Calculated properties

Within BEEF-vdW, Ca2MgRu2 [Immm] is found to have a density of states N(E) averaged over approximately E_F ± 0.2 eV of 0.387 states/eV per atom.